First-principles data

## BiYO₃ (P4/nmm), bands: hse06, direction: fastest, kelvin: 300, field: 300, length: 50
ensemble Monte Carlo (on r2SCAN's valleys corrected by HSE06) results
remark: with imaginary phonons left out, still rising where the simulation ends
peak drift velocity vp of electrons: 2.14 10⁷ cm/s

## chalcopyrite magnesium silicon arsenide, bands: hse06, direction: fastest, kelvin: 300, field: 100, length: 50, height: 0.05
ensemble Monte Carlo (on r2SCAN's valleys corrected by HSE06, with an input set by hand) results
remark: with an input chosen by hand
peak drift velocity vp of electrons: 0.79 10⁷ cm/s
field required for 90% of maximum electron velocity: 46 kV/cm
(v_peak − vd(2E_peak))/v_peak for electrons: 12 %
drift velocity of electrons in an electric field of 100 kV/cm: 0.78 10⁷ cm/s
average electron energy at 100 kV/cm: 0.184 eV
average electron transit velocity for the first 50 nm traveled in a 100 kV/cm field: 0.90 10⁷ cm/s